| Compound | Symmetry | Case | Method | Remark | W-rich equilibrium activation enthalpy of diffusion via V_W, with its most stable site as the zero of energy [eV] | Equilibrium activation energy for diffusion by the W vacancy mechanism, relative to its most stable site (C-rich limit) [eV] |
|---|---|---|---|---|---|---|
| tungsten carbide (WC) | P-6m2 | dissolved Sn, rich limits set by the pure elements or spontaneous vacancies, ignoring other compounds | PBEsol on r2SCAN geometries | the same calculation in r2SCAN missed its lab check | 10.10 | 9.61 |